DFT results

reaction Ir(MeCp)(cod)* → Ir(cyclo[CH2CH2CHCHCH2CHCHCH])(MeCp)* + H* on Ir(100), cod: 1,5-cyclooctadiene by harmonic transition-state theory on r2SCAN+rVV10//rev-vdW-DF2 (remark: the same calculation in rev-vdW-DF2 missed its lab check on barriers; an adsorbate's ring lies on the surface, and has nearly left its metal; close to its periodic image, so may depend on the cell's size) -> lg(k_rev/s⁻¹) at 300 °C, site-normalised, unit coverages -25.7
the reaction SiH2F* → SiHF* + H* on Ni/Si-terminated NiSi(010) (axes b < a < c) by harmonic transition-state theory on rev-vdW-DF2 (remark: this method missed its lab check on barriers; the saddle has no imaginary mode on a rigid slab; the barrier may be too low, as DFT didn't follow the whole path) -> lg(k_rev/s⁻¹) at 300 °C, site-normalised, unit coverages 6.7
the reaction RhCl(PF3)2* → Rh(PF3)2* + Cl* on Rh(100) by harmonic transition-state theory on rev-vdW-DF2 (remark: this method missed its lab check on barriers; a ligand is bound by another atom than usual; it probably has a faster way to split) -> lg(k_rev/s⁻¹) at 300 °C, site-normalised, unit coverages 7.6
dissociation of adsorbed HCOOH into CHOH* and O* on Ru(0001) bearing 1.3 2,4-dimethylpentadienyl per nm², 1.59 nm² cell, dmpd: 2,4-dimethylpentadienyl by harmonic transition-state theory on optB88-vdW//rev-vdW-DF2 (remark: the same calculation in rev-vdW-DF2 missed its lab check on clean surfaces' barriers; an adsorbed state may be short-lived) -> lg(k_rev/s⁻¹) at 300 °C, site-normalised, unit coverages 4.5